CoTeSe (P3m1) by r2SCAN+rVV10 -> electronic density of states N(E<sub>F</sub>) with SO coupling 0.48 per eV per atom
ordered ScSb<sub>0.75</sub>As<sub>0.25</sub> (Cmmm, no. 65) by DFT (r2SCAN) -> electronic density of states N(E<sub>F</sub>) with SO coupling 0.14 per eV per atom
manganese thorium nitride MnTh<sub>3</sub>N<sub>6</sub> (Cmc2<sub>1</sub>, no. 36) by DFT (r2SCAN) -> electronic density of states N(E<sub>F</sub>) with SO coupling 0.27 per eV per atom
Sc8PtSn2 (C2/m) by DFT (r2SCAN) -> electronic density of states N(E<sub>F</sub>) with SO coupling 0.67 per eV per atom
Y-Mg-Pd-Pt compound Y<sub>3</sub>Mg<sub>3</sub>Pd<sub>2</sub>Pt (P-62m, no. 189) by DFT (r2SCAN) -> electronic density of states N(E<sub>F</sub>) with SO coupling 0.76 per eV per atom
silver gold zinc silicide AgAu<sub>4</sub>Zn<sub>2</sub>Si (R-3m, no. 166) by DFT (r2SCAN) -> electronic density of states N(E<sub>F</sub>) with SO coupling 0.27 per eV per atom
triclinic Au₂RuF₈ (P-1) by r2SCAN+rVV10 -> electronic density of states N(E<sub>F</sub>) with SO coupling 0.16 per eV per atom
Cr2Pt5Al (Pbam) by DFT (r2SCAN) -> electronic density of states N(E<sub>F</sub>) with SO coupling 0.63 per eV per atom, cohesive energy E<sub>c</sub> including the spin-orbit interaction 5.10 eV atom⁻¹